Relaxed structures from a DFT study of Ta on Si's site at the Si core of the basal 30° Shockley partial in SiC (P63mc)

They can include metastable forms and reference structures, such as a clean host or a free molecule. Learned potentials proposed many of the starting structures, and made any amorphous part.

The defect in the dipole's cell (C448Si447Ta, net moment 1 μB), relaxed in r2SCAN:
896
Lattice="19.1785 -20.1684 -0.681 18.2296 20.1684 0.7312 0 0 12.3107" pbc="T T T"
Si 11.871 0.265 0.047
Si 20.818 -2.198 0.135
C 15.397 -0.33 0.088
C 17.266 -17.958 0.189
Si 20.834 -17.335 0.193
C 20.885 -15.446 0.246
C 20.897 -5.352 0.245
Si 19.105 -4.727 0.231
C 19.052 -2.832 0.16
C 24.432 -2.8 0.187
Si 15.492 -2.218 0.194
Si 26.208 -2.137 0.198
C 15.547 -15.435 0.282
Si 19.111 -14.81 0.257
C 19.139 -12.913 0.286
C 24.514 -12.927 0.317
Si 15.578 -12.287 0.322
Si 20.925 -12.287 0.292
C 15.587 -10.402 0.324
C 20.931 -10.396 0.306
Si 17.365 -9.77 0.302
Si 22.716 -9.763 0.327
C 17.358 -7.877 0.286
C 22.706 -7.861 0.32
Si 15.579 -7.258 0.299
Si 20.918 -7.243 0.287
C 15.561 -5.374 0.272
Si 13.78 -4.755 0.312
Si 24.474 -4.696 0.28
C 13.742 -2.862 0.276
Si 10.25 -2.318 0.337
C 13.798 -12.903 0.362
C 10.251 -10.39 0.426
C 26.294 -10.404 0.387
Si 12.03 -9.772 0.375
C 12.029 -7.891 0.356
Si 10.25 -7.284 0.417
Si 26.286 -7.212 0.394
C 10.247 -5.412 0.421
C 26.281 -5.3 0.36
Si 28.077 -9.768 0.453
C 28.069 -7.856 0.478
Si 8.478 -4.784 0.495
Si 29.896 -4.699 0.544
C 8.486 -2.906 0.535
C 31.674 -5.35 0.597
C 29.939 -2.802 0.604
Si 4.998 -2.221 0.65
Si 8.669 0.248 0.591
C 3.219 -2.844 0.665
Si 31.753 -2.193 0.69
C 5.074 -0.327 0.748
C 31.878 -0.298 0.836
Si 3.325 0.312 0.776
Si 35.419 0.319 0.836
Si 30.14 0.343 0.91
C 3.426 2.203 0.873
Si 7.054 2.787 0.938
C 8.851 2.114 0.99
C 30.198 2.241 1.024
Si 33.735 2.844 0.959
C 7.097 4.685 0.997
Si 5.31 5.338 0.965
Si 7.125 7.86 1.043
Si 28.477 2.971 1.141
Si 10.707 5.296 1.123
Si 32.011 5.374 1.067
C 10.705 7.211 1.126
C 28.485 4.826 1.162
Si 26.705 5.42 1.24
C 26.701 7.298 1.231
Si 12.482 7.853 1.207
Si 28.478 7.905 1.171
C 12.471 9.754 1.217
Si 24.924 10.4 1.227
C 24.927 12.281 1.223
Si 12.475 12.923 1.249
C 24.997 2.252 1.315
C 12.505 4.683 1.259
C 23.181 4.753 1.322
Si 16.081 5.35 1.328
Si 21.404 5.373 1.343
C 16.056 7.246 1.284
C 21.383 7.265 1.309
Si 17.83 7.877 1.305
Si 23.152 7.897 1.284
C 17.82 9.766 1.292
C 23.148 9.777 1.265
Si 14.253 10.39 1.262
Si 19.598 10.4 1.292
C 14.256 12.291 1.282
C 19.604 12.293 1.299
Si 17.829 12.916 1.308
Si 23.158 12.909 1.269
C 17.853 14.805 1.339
C 23.173 14.792 1.3
Si 16.081 15.438 1.339
Si 21.41 15.431 1.336
Si 25.072 0.352 1.437
C 14.344 2.189 1.423
C 19.707 2.216 1.428
Si 12.529 2.786 1.355
Si 17.92 2.837 1.427
Si 23.223 2.865 1.372
C 17.868 4.726 1.359
C 16.131 17.333 1.4
Si 17.921 17.962 1.416
C 23.342 -0.297 1.527
Si 19.808 0.321 1.536
C 18 19.857 1.494
C 18.06 -0.321 1.576
Si 14.454 0.298 1.601
C 19.928 -17.965 1.716
Si 18.163 -17.331 1.736
C 16.394 -2.845 1.733
C 21.73 -2.822 1.696
Si 18.151 -2.209 1.687
Si 23.501 -2.181 1.69
C 12.665 -0.352 1.694
C 18.211 -15.441 1.79
Si 16.44 -14.806 1.82
Si 21.793 -14.817 1.789
C 21.822 -12.919 1.806
Si 18.246 -12.289 1.829
Si 23.615 -12.297 1.85
C 18.256 -10.401 1.839
Si 20.037 -9.765 1.84
C 14.689 -7.878 1.846
C 20.028 -7.87 1.827
Si 18.245 -7.25 1.817
C 18.225 -5.363 1.781
C 23.582 -5.335 1.821
Si 16.44 -4.738 1.793
Si 21.782 -4.717 1.777
C 27.207 -2.722 1.817
Si 12.829 -2.234 1.807
C 16.463 -12.913 1.85
Si 12.909 -12.274 1.907
C 12.92 -10.396 1.904
C 23.613 -10.399 1.872
Si 14.694 -9.768 1.864
Si 25.398 -9.761 1.916
C 25.389 -7.849 1.922
Si 12.909 -7.264 1.883
Si 23.598 -7.231 1.864
C 12.892 -5.378 1.867
Si 11.112 -4.757 1.943
Si 27.192 -4.655 1.905
Si 9.36 -9.774 1.974
C 9.359 -7.898 1.961
Si 7.587 -7.276 2.022
Si 28.968 -7.224 2.035
C 7.596 -5.4 2.045
C 11.067 -2.831 1.95
C 28.977 -5.318 2.052
Si 5.837 -4.75 2.105
Si 7.665 -2.259 2.117
Si 29.051 -2.16 2.144
Si 32.582 -4.723 2.16
C 5.876 -2.856 2.163
C 32.632 -2.826 2.228
Si 2.347 -2.209 2.215
C 7.828 -0.367 2.195
Si 34.43 -2.202 2.266
C 2.419 -0.314 2.292
Si 0.665 0.316 2.314
Si 6.027 0.287 2.277
Si 27.634 0.55 2.347
C 34.519 -0.308 2.364
Si 32.76 0.328 2.401
C 6.128 2.174 2.445
Si 4.346 2.819 2.429
C 29.273 -0.294 2.455
C 32.841 2.218 2.493
C 4.398 4.713 2.487
Si 9.787 2.726 2.62
Si 31.088 2.86 2.564
C 9.8 4.644 2.626
C 31.118 4.749 2.611
Si 8.012 5.308 2.559
C 8.027 7.22 2.582
C 27.618 2.368 2.704
Si 29.363 5.418 2.692
C 29.365 7.296 2.699
Si 9.806 7.849 2.652
C 9.794 9.755 2.681
Si 11.575 10.393 2.746
Si 25.85 2.918 2.824
C 25.824 4.791 2.797
Si 13.401 5.329 2.8
Si 24.052 5.397 2.844
C 13.382 7.231 2.762
C 24.04 7.282 2.82
Si 15.159 7.866 2.812
Si 20.494 7.885 2.846
Si 25.813 7.904 2.776
C 15.148 9.759 2.807
C 20.486 9.771 2.829
C 25.812 9.778 2.758
Si 16.928 10.395 2.829
Si 22.261 10.403 2.809
C 11.572 12.301 2.773
C 16.934 12.292 2.842
C 22.267 12.291 2.811
Si 15.154 12.916 2.831
Si 20.495 12.915 2.839
C 11.612 2.135 2.897
C 22.356 2.23 2.93
C 15.196 4.713 2.868
C 20.528 4.736 2.894
Si 18.747 5.361 2.89
C 18.722 7.255 2.85
C 15.179 14.808 2.862
C 20.516 14.802 2.87
Si 18.749 15.436 2.888
C 18.795 17.33 2.945
C 26.054 -0.248 2.99
Si 22.446 0.335 3.047
C 17.04 2.206 2.976
Si 15.243 2.824 2.951
Si 20.577 2.848 2.953
C 15.405 -0.334 3.132
C 20.7 -0.311 3.094
Si 17.151 0.311 3.089
C 19.05 -2.833 3.24
Si 20.815 -2.199 3.215
C 17.264 -17.961 3.264
Si 20.834 -17.342 3.263
C 20.883 -15.459 3.31
Si 19.111 -14.814 3.334
Si 20.936 -12.289 3.339
C 15.561 -5.374 3.346
C 20.896 -5.352 3.323
Si 19.104 -4.728 3.31
C 13.743 -2.866 3.333
C 24.448 -2.787 3.263
Si 15.492 -2.222 3.259
Si 26.236 -2.118 3.281
Si 11.795 0.254 3.296
C 15.542 -15.437 3.355
C 13.784 -12.904 3.432
C 19.139 -12.916 3.366
C 24.538 -12.928 3.377
Si 15.555 -12.285 3.384
C 15.583 -10.401 3.394
C 20.933 -10.4 3.381
Si 17.36 -9.766 3.375
Si 22.715 -9.765 3.404
C 12.03 -7.892 3.433
C 17.356 -7.875 3.359
C 22.704 -7.863 3.399
Si 15.578 -7.258 3.375
Si 20.916 -7.242 3.365
C 26.283 -5.3 3.436
Si 13.781 -4.757 3.384
Si 24.479 -4.69 3.357
C 10.252 -10.389 3.504
C 26.296 -10.404 3.463
Si 12.031 -9.773 3.45
Si 28.077 -9.767 3.529
Si 10.25 -7.286 3.485
Si 26.287 -7.212 3.47
C 10.246 -5.415 3.491
C 28.07 -7.855 3.555
Si 8.475 -4.79 3.584
Si 29.894 -4.7 3.627
C 8.474 -2.917 3.645
Si 10.23 -2.317 3.597
C 31.673 -5.351 3.675
C 3.22 -2.843 3.737
C 29.936 -2.804 3.694
Si 5 -2.222 3.719
Si 31.748 -2.188 3.774
C 5.084 -0.328 3.791
Si 3.33 0.31 3.833
Si 8.597 0.261 3.841
C 31.859 -0.294 3.932
Si 35.42 0.318 3.913
C 3.429 2.199 3.947
Si 30.1 0.352 4.005
Si 7.043 2.8 4.023
Si 33.734 2.844 4.035
Si 5.316 5.34 4.039
C 8.818 2.136 4.086
C 30.202 2.24 4.108
C 7.095 4.691 4.074
Si 32.008 5.374 4.141
Si 7.135 7.86 4.112
C 10.221 -0.508 4.159
Si 28.472 2.927 4.228
C 28.482 4.803 4.243
Si 10.707 5.296 4.197
C 10.7 7.211 4.201
Si 28.48 7.907 4.248
C 12.509 4.688 4.33
Si 26.708 5.415 4.318
C 26.704 7.295 4.308
Si 12.48 7.852 4.284
C 12.47 9.753 4.295
C 23.148 9.777 4.343
Si 14.252 10.39 4.34
Si 24.924 10.401 4.304
C 24.928 12.282 4.299
Si 12.474 12.923 4.326
Si 23.158 12.91 4.345
C 24.997 2.261 4.389
Si 12.542 2.796 4.426
Si 23.223 2.866 4.447
C 17.867 4.725 4.437
C 23.181 4.754 4.399
Si 16.079 5.348 4.406
Si 21.404 5.373 4.42
C 16.056 7.245 4.362
C 21.383 7.265 4.387
Si 17.83 7.876 4.383
Si 23.152 7.897 4.361
C 17.82 9.766 4.37
Si 19.597 10.399 4.37
C 14.255 12.291 4.36
C 19.604 12.293 4.377
Si 17.829 12.915 4.386
C 17.853 14.805 4.417
C 23.173 14.793 4.373
Si 16.082 15.438 4.416
Si 21.41 15.432 4.412
Si 25.112 0.369 4.498
C 14.361 2.191 4.495
C 19.705 2.215 4.507
Si 17.917 2.835 4.506
C 16.133 17.334 4.477
Si 17.922 17.964 4.495
C 23.363 -0.289 4.587
Si 19.798 0.32 4.615
C 18.002 19.86 4.574
C 18.042 -0.32 4.656
Si 14.539 0.298 4.663
C 19.932 -17.953 4.798
Si 18.159 -17.337 4.81
Si 21.822 -14.837 4.826
C 21.915 -12.98 4.763
C 16.382 -2.841 4.811
C 21.734 -2.82 4.772
Si 18.143 -2.208 4.765
Si 23.506 -2.174 4.763
C 12.85 -0.367 4.751
C 18.199 -15.452 4.858
Si 16.429 -14.806 4.892
C 16.419 -12.912 4.907
Si 18.184 -12.282 4.874
Si 23.646 -12.294 4.905
C 18.248 -10.396 4.912
C 23.614 -10.398 4.948
Si 14.701 -9.776 4.942
Si 20.037 -9.764 4.916
C 14.702 -7.892 4.924
C 20.021 -7.865 4.901
Si 18.241 -7.249 4.894
Si 23.598 -7.23 4.94
C 12.926 -5.418 4.944
C 18.219 -5.361 4.859
C 23.583 -5.334 4.895
Si 16.434 -4.735 4.871
Si 21.784 -4.717 4.854
C 27.198 -2.731 4.898
Si 12.874 -2.261 4.881
Si 12.913 -12.274 4.987
C 12.922 -10.396 4.982
Si 25.4 -9.759 4.993
C 9.363 -7.89 5.04
C 25.39 -7.847 5
Si 12.927 -7.285 4.961
Si 11.153 -4.838 5.018
Si 27.189 -4.658 4.983
C 11.168 -3.009 5.02
Si 9.362 -9.77 5.052
Si 7.586 -7.277 5.101
Si 28.968 -7.225 5.113
C 7.589 -5.405 5.125
C 28.974 -5.322 5.131
Si 5.828 -4.755 5.183
Si 32.583 -4.724 5.237
C 5.843 -2.869 5.243
Si 7.603 -2.253 5.198
Si 29.022 -2.148 5.223
C 32.636 -2.828 5.303
Si 2.354 -2.207 5.293
Si 34.433 -2.202 5.342
C 7.618 -0.361 5.295
C 2.437 -0.311 5.369
C 34.525 -0.307 5.439
Si 0.675 0.32 5.394
Si 5.932 0.3 5.368
C 29.161 -0.263 5.515
Si 32.772 0.33 5.47
C 6.109 2.181 5.525
Si 4.345 2.822 5.508
C 32.845 2.22 5.571
Si 31.093 2.863 5.639
C 4.412 4.702 5.562
Si 8.012 5.308 5.637
Si 9.805 2.739 5.688
C 9.805 4.651 5.703
C 31.121 4.752 5.689
C 8.021 7.221 5.663
Si 9.803 7.848 5.731
C 27.589 2.372 5.777
Si 29.366 5.421 5.762
C 13.38 7.229 5.84
C 29.368 7.297 5.776
C 9.793 9.755 5.758
C 25.813 9.78 5.835
Si 11.575 10.393 5.824
C 10.247 -0.516 5.899
Si 25.835 2.928 5.899
C 15.193 4.713 5.949
C 25.819 4.798 5.877
Si 13.398 5.326 5.881
Si 24.049 5.401 5.922
C 18.723 7.255 5.928
C 24.039 7.285 5.898
Si 15.158 7.865 5.889
Si 20.494 7.885 5.924
Si 25.814 7.905 5.853
C 15.147 9.759 5.885
C 20.486 9.771 5.907
Si 16.928 10.394 5.907
Si 22.262 10.404 5.887
C 11.572 12.3 5.851
C 16.933 12.291 5.92
C 22.268 12.293 5.888
Si 15.155 12.915 5.908
Si 20.496 12.916 5.916
C 15.18 14.807 5.94
C 20.518 14.803 5.947
C 25.947 -0.285 6.046
C 11.642 2.154 5.957
C 22.36 2.23 6.007
Si 15.239 2.823 6.032
Si 20.579 2.847 6.03
C 20.529 4.736 5.971
Si 18.748 5.361 5.967
Si 18.75 15.437 5.965
C 18.798 17.332 6.023
Si 22.457 0.335 6.114
Si 27.589 0.554 6.141
C 17.037 2.206 6.058
C 15.396 -0.329 6.243
C 20.708 -0.311 6.166
Si 11.871 0.265 6.202
Si 17.147 0.312 6.187
C 17.265 -17.959 6.346
Si 20.834 -17.313 6.349
C 19.052 -2.833 6.315
C 24.432 -2.8 6.342
Si 15.491 -2.218 6.349
Si 20.817 -2.199 6.29
C 15.545 -15.433 6.438
C 20.89 -15.382 6.399
Si 19.06 -14.828 6.412
C 18.914 -12.964 6.431
C 17.359 -7.876 6.442
Si 20.914 -7.248 6.444
C 15.56 -5.374 6.428
C 20.896 -5.354 6.4
Si 19.104 -4.728 6.386
Si 24.473 -4.696 6.435
C 13.742 -2.862 6.431
Si 26.208 -2.137 6.353
C 13.79 -12.903 6.518
C 24.516 -12.929 6.47
Ta 20.878 -12.445 6.471
Si 15.565 -12.288 6.477
C 15.585 -10.403 6.479
C 26.295 -10.403 6.542
C 20.92 -10.334 6.475
Si 12.032 -9.774 6.53
Si 17.362 -9.768 6.457
Si 22.715 -9.761 6.482
C 12.03 -7.892 6.511
C 22.709 -7.857 6.477
Si 15.579 -7.259 6.455
Si 26.288 -7.21 6.549
C 26.282 -5.299 6.515
Si 13.78 -4.755 6.467
Si 10.25 -2.318 6.492
C 10.253 -10.39 6.582
Si 28.077 -9.768 6.608
C 28.07 -7.855 6.634
Si 10.251 -7.285 6.572
C 10.248 -5.413 6.577
Si 8.478 -4.785 6.651
Si 29.896 -4.699 6.699
C 8.487 -2.907 6.69
Si 8.67 0.246 6.747
C 31.674 -5.35 6.752
C 3.219 -2.843 6.821
C 29.94 -2.801 6.759
Si 4.997 -2.22 6.805
Si 31.753 -2.192 6.845
C 5.072 -0.324 6.903
Si 3.322 0.317 6.932
C 31.879 -0.297 6.991
Si 35.418 0.32 6.992
C 3.424 2.212 7.029
Si 30.141 0.344 7.065
C 8.854 2.112 7.145
Si 7.058 2.784 7.094
Si 33.735 2.845 7.115
Si 5.314 5.332 7.12
C 30.2 2.242 7.179
C 7.1 4.682 7.152
Si 32.009 5.375 7.223
Si 7.127 7.859 7.196
Si 28.477 2.971 7.296
C 28.486 4.827 7.317
Si 10.705 5.296 7.279
C 10.699 7.211 7.28
Si 28.481 7.905 7.327
C 12.503 4.683 7.415
Si 26.706 5.421 7.395
C 16.056 7.246 7.439
C 26.703 7.298 7.386
Si 12.479 7.853 7.362
Si 23.152 7.897 7.439
C 12.469 9.754 7.372
C 17.82 9.766 7.448
C 23.148 9.777 7.421
Si 14.252 10.39 7.417
Si 19.597 10.4 7.447
Si 24.924 10.4 7.382
C 14.255 12.291 7.438
C 24.927 12.281 7.378
Si 12.475 12.923 7.404
Si 23.158 12.909 7.425
C 24.997 2.252 7.47
Si 12.528 2.786 7.51
Si 23.223 2.865 7.527
C 17.868 4.726 7.514
C 23.181 4.753 7.477
Si 16.081 5.35 7.484
Si 21.404 5.373 7.498
C 21.383 7.265 7.465
Si 17.83 7.876 7.46
C 19.604 12.293 7.455
Si 17.828 12.916 7.463
C 17.853 14.806 7.494
C 23.173 14.792 7.456
Si 16.081 15.439 7.494
Si 21.409 15.432 7.492
Si 25.073 0.352 7.592
C 14.344 2.19 7.579
C 19.707 2.216 7.584
Si 17.92 2.837 7.583
C 16.132 17.334 7.555
Si 17.922 17.965 7.572
C 18.001 19.861 7.65
C 18.06 -0.321 7.731
C 23.342 -0.297 7.682
Si 19.808 0.321 7.691
Si 18.15 -2.209 7.842
Si 23.501 -2.181 7.846
C 12.665 -0.351 7.85
Si 14.454 0.299 7.756
C 19.93 -17.95 7.872
Si 18.159 -17.335 7.897
C 18.221 -5.359 7.937
Si 16.439 -4.736 7.948
Si 21.782 -4.717 7.932
C 16.393 -2.844 7.888
C 21.73 -2.822 7.852
C 18.201 -15.452 7.956
Si 16.431 -14.806 7.982
Si 21.824 -14.833 7.993
C 16.427 -12.913 8.026
Si 18.193 -12.283 8.011
Si 23.67 -12.287 8.039
C 18.248 -10.397 8
C 23.621 -10.392 8.029
Si 14.696 -9.77 8.023
Si 20.031 -9.752 8.008
C 14.691 -7.879 8.003
C 20.019 -7.856 7.995
Si 12.91 -7.265 8.038
Si 18.242 -7.245 7.977
Si 23.599 -7.228 8.019
C 12.892 -5.378 8.023
C 23.582 -5.333 7.977
C 27.207 -2.721 7.972
Si 12.829 -2.234 7.963
C 21.945 -12.969 8.136
Si 12.913 -12.275 8.069
C 12.922 -10.397 8.061
Si 9.361 -9.774 8.129
Si 25.403 -9.755 8.073
C 9.36 -7.898 8.117
C 25.392 -7.845 8.078
Si 11.112 -4.758 8.099
Si 27.192 -4.654 8.06
C 11.067 -2.831 8.106
Si 7.587 -7.276 8.177
Si 28.968 -7.223 8.19
C 7.596 -5.4 8.2
C 28.977 -5.318 8.207
Si 5.838 -4.749 8.26
Si 32.582 -4.722 8.315
C 5.876 -2.855 8.318
Si 7.666 -2.26 8.272
Si 29.051 -2.16 8.3
C 7.829 -0.369 8.35
C 32.632 -2.825 8.383
Si 2.347 -2.207 8.37
Si 34.43 -2.201 8.421
C 2.419 -0.311 8.448
Si 6.029 0.284 8.432
C 34.519 -0.307 8.52
Si 0.667 0.322 8.468
Si 27.634 0.55 8.502
C 29.273 -0.293 8.61
Si 32.76 0.329 8.557
C 6.133 2.169 8.6
C 32.842 2.219 8.65
Si 4.354 2.812 8.587
C 4.416 4.698 8.648
Si 31.089 2.861 8.721
Si 8.011 5.308 8.717
C 8.021 7.221 8.743
Si 9.787 2.726 8.776
C 9.8 4.644 8.782
C 31.119 4.75 8.769
Si 29.364 5.419 8.849
Si 9.803 7.849 8.809
C 9.794 9.756 8.836
C 27.618 2.369 8.859
C 13.381 7.231 8.916
C 29.368 7.296 8.858
Si 25.814 7.904 8.932
C 25.812 9.778 8.913
Si 11.575 10.393 8.902
C 11.572 12.301 8.928
Si 25.85 2.918 8.98
C 15.195 4.713 9.023
C 20.528 4.736 9.049
C 25.825 4.791 8.952
Si 13.4 5.329 8.956
Si 18.747 5.361 9.046
Si 24.052 5.397 9
C 18.722 7.255 9.005
C 24.04 7.282 8.976
Si 15.159 7.866 8.966
Si 20.494 7.885 9.001
C 15.147 9.759 8.962
C 20.486 9.771 8.985
Si 16.928 10.395 8.984
Si 22.261 10.403 8.964
C 16.933 12.292 8.998
C 22.267 12.291 8.966
Si 15.154 12.916 8.986
Si 20.495 12.916 8.994
C 15.179 14.808 9.017
C 20.516 14.803 9.025
Si 18.749 15.437 9.043
C 26.054 -0.247 9.145
C 11.612 2.135 9.053
C 17.04 2.206 9.131
C 22.356 2.23 9.085
Si 15.242 2.824 9.106
Si 20.577 2.848 9.108
C 18.795 17.331 9.1
C 20.7 -0.311 9.249
Si 17.151 0.311 9.245
Si 22.446 0.335 9.202
C 15.405 -0.333 9.288
C 17.265 -17.961 9.425
Si 20.835 -17.339 9.43
C 19.05 -2.832 9.396
C 24.448 -2.787 9.418
Si 15.492 -2.221 9.414
Si 20.815 -2.198 9.37
Si 26.236 -2.118 9.437
C 20.885 -15.453 9.49
C 15.544 -15.437 9.519
Si 19.113 -14.812 9.487
C 19.143 -12.914 9.514
C 20.934 -10.395 9.544
Si 17.359 -9.766 9.538
C 17.355 -7.875 9.52
Si 15.578 -7.258 9.533
Si 20.915 -7.238 9.524
C 15.561 -5.374 9.502
C 20.896 -5.349 9.481
Si 13.781 -4.756 9.54
Si 19.104 -4.726 9.465
Si 24.48 -4.689 9.513
C 13.743 -2.866 9.488
Si 11.794 0.255 9.451
C 13.788 -12.904 9.602
C 24.548 -12.925 9.572
Si 15.56 -12.285 9.566
Si 20.937 -12.284 9.558
C 15.583 -10.401 9.558
C 26.299 -10.402 9.621
Si 12.031 -9.773 9.607
Si 22.718 -9.761 9.56
C 12.03 -7.891 9.589
C 22.704 -7.86 9.553
Si 10.25 -7.286 9.64
Si 26.288 -7.21 9.626
C 10.246 -5.415 9.647
C 26.284 -5.299 9.592
C 10.252 -10.389 9.66
Si 28.079 -9.766 9.686
C 28.071 -7.854 9.711
Si 8.475 -4.79 9.74
C 31.673 -5.35 9.83
Si 29.894 -4.7 9.782
C 8.474 -2.917 9.801
C 29.935 -2.803 9.849
Si 10.229 -2.317 9.753
C 3.22 -2.843 9.892
Si 5 -2.221 9.875
Si 31.747 -2.188 9.93
C 5.083 -0.327 9.947
Si 3.33 0.311 9.99
Si 8.596 0.262 9.996
C 31.859 -0.294 10.088
Si 35.42 0.319 10.071
C 3.429 2.2 10.103
Si 30.1 0.352 10.16
C 8.818 2.137 10.242
Si 7.043 2.801 10.179
Si 33.734 2.844 10.194
C 7.095 4.692 10.234
Si 5.318 5.343 10.204
C 10.22 -0.507 10.315
C 30.202 2.24 10.264
Si 32.009 5.374 10.303
Si 7.141 7.861 10.286
Si 28.472 2.927 10.383
C 28.482 4.803 10.399
Si 10.707 5.297 10.353
C 10.7 7.212 10.357
Si 12.48 7.853 10.439
Si 28.48 7.907 10.405
C 24.997 2.261 10.544
C 12.509 4.688 10.486
Si 26.708 5.415 10.473
C 16.055 7.245 10.517
C 21.383 7.265 10.542
C 26.704 7.295 10.464
Si 17.83 7.876 10.538
Si 23.152 7.897 10.516
C 12.47 9.754 10.45
C 17.82 9.766 10.525
C 23.148 9.777 10.498
Si 14.253 10.39 10.495
Si 19.597 10.4 10.525
Si 24.924 10.401 10.459
C 14.255 12.291 10.515
C 19.604 12.293 10.533
C 24.928 12.283 10.454
Si 12.474 12.923 10.482
Si 17.829 12.916 10.541
Si 23.158 12.91 10.5
C 23.173 14.793 10.528
Si 12.542 2.796 10.582
Si 23.223 2.866 10.602
C 17.867 4.725 10.592
C 23.181 4.754 10.554
Si 16.079 5.348 10.562
Si 21.404 5.373 10.575
C 17.853 14.805 10.572
Si 16.082 15.438 10.572
Si 21.41 15.432 10.567
C 16.133 17.334 10.632
Si 17.922 17.965 10.649
C 23.363 -0.288 10.743
Si 25.112 0.37 10.653
C 14.361 2.191 10.651
C 19.705 2.215 10.662
Si 17.917 2.835 10.661
C 18.003 19.861 10.727
C 18.042 -0.319 10.812
Si 14.539 0.298 10.819
Si 19.798 0.32 10.77
C 21.735 -2.818 10.927
Si 18.143 -2.208 10.921
Si 23.506 -2.173 10.918
C 12.849 -0.366 10.907
C 19.931 -17.964 10.953
Si 18.165 -17.331 10.97
C 18.213 -15.44 11.023
Si 21.792 -14.811 11.035
C 18.221 -5.362 11.015
Si 16.435 -4.736 11.027
Si 21.785 -4.714 11.01
C 16.383 -2.841 10.967
Si 12.874 -2.26 11.037
Si 16.441 -14.806 11.055
C 16.464 -12.911 11.085
C 21.823 -12.914 11.083
Si 12.912 -12.273 11.148
Si 18.247 -12.288 11.065
Si 23.619 -12.294 11.091
C 12.921 -10.395 11.14
C 18.256 -10.399 11.073
C 23.615 -10.397 11.106
Si 14.699 -9.774 11.101
Si 20.037 -9.764 11.077
Si 25.4 -9.76 11.149
C 14.7 -7.891 11.081
C 20.027 -7.869 11.063
Si 12.926 -7.284 11.116
Si 18.243 -7.25 11.052
Si 23.598 -7.23 11.095
C 12.926 -5.417 11.1
C 23.583 -5.334 11.051
Si 27.189 -4.658 11.139
C 27.198 -2.731 11.054
Si 9.361 -9.77 11.207
C 9.362 -7.89 11.195
C 25.39 -7.847 11.155
Si 11.152 -4.837 11.173
C 11.167 -3.008 11.175
Si 7.586 -7.277 11.256
Si 28.968 -7.225 11.269
C 7.588 -5.405 11.28
C 28.974 -5.321 11.286
Si 5.828 -4.755 11.338
Si 32.583 -4.724 11.392
C 5.843 -2.869 11.398
Si 7.602 -2.251 11.354
Si 2.354 -2.209 11.448
Si 29.022 -2.148 11.379
C 32.636 -2.829 11.458
Si 34.433 -2.202 11.498
C 7.616 -0.357 11.45
C 2.438 -0.314 11.525
Si 0.673 0.315 11.548
Si 5.93 0.303 11.523
C 34.525 -0.308 11.595
Si 32.772 0.329 11.626
C 29.16 -0.263 11.671
C 6.104 2.189 11.68
C 32.844 2.219 11.728
Si 4.336 2.832 11.665
C 4.393 4.722 11.721
Si 9.805 2.739 11.843
Si 31.092 2.862 11.795
C 31.12 4.75 11.846
Si 8.014 5.31 11.794
C 8.03 7.221 11.827
C 27.589 2.372 11.933
C 9.806 4.652 11.859
Si 29.365 5.421 11.918
C 29.367 7.297 11.934
Si 9.808 7.849 11.891
C 9.795 9.756 11.915
C 25.819 4.798 12.032
Si 13.399 5.326 12.036
C 13.381 7.229 11.995
Si 15.159 7.865 12.044
Si 25.813 7.905 12.008
C 15.147 9.759 12.04
C 25.813 9.78 11.99
Si 11.575 10.393 11.98
Si 22.262 10.404 12.042
C 11.573 12.301 12.006
C 22.268 12.293 12.043
C 10.246 -0.515 12.054
C 11.642 2.154 12.112
Si 25.835 2.928 12.054
C 15.194 4.713 12.104
C 20.529 4.736 12.126
Si 18.748 5.361 12.123
Si 24.049 5.401 12.077
C 18.723 7.255 12.083
C 24.038 7.285 12.053
Si 20.494 7.885 12.079
C 20.486 9.771 12.062
Si 16.928 10.394 12.062
C 16.933 12.291 12.075
Si 15.155 12.915 12.064
Si 20.496 12.916 12.072
C 15.18 14.807 12.095
C 20.518 14.803 12.102
Si 18.75 15.437 12.12
C 25.947 -0.285 12.202
C 17.038 2.206 12.213
C 22.36 2.23 12.162
Si 15.239 2.823 12.187
Si 20.579 2.847 12.185
C 18.798 17.332 12.178
C 20.708 -0.311 12.322
Si 17.147 0.312 12.343
Si 22.457 0.336 12.269
Si 27.588 0.553 12.296
